Calculated properties

Hf(N(CH$_{3}$)$_{2}$)4/Si$_{2}$H$_{6}$ thermal ALD of HfSi on the Si-terminated HfSi(210) surface (axes b < c < a), doses: 10 Pa for 2 s then 100 Pa for 10 s, with 5 s purges; a mean-field microkinetic model on optB88-vdW//rev-vdW-DF2 (worse than guessing on published processes) (remark: this model missed its lab check; growth from the precursor alone may be false; the model has no sink for the precursor's carbon, so any that stays limits growth; saturation is unsure, as dense layers rebuild the surface; no growth of HfSi, with solid C favoured; that may be false, as this functional puts deposition too far uphill); net number of Hf atoms deposited per unit area per cycle at 100 °C 0.00 atoms/nm²; net number of Si atoms deposited per unit area per cycle at 100 °C 0.00 atoms/nm²; net number of Hf atoms deposited per unit area per cycle at 200 °C 0.00 atoms/nm²; net number of Si atoms deposited per unit area per cycle at 200 °C 0.0091 atoms/nm²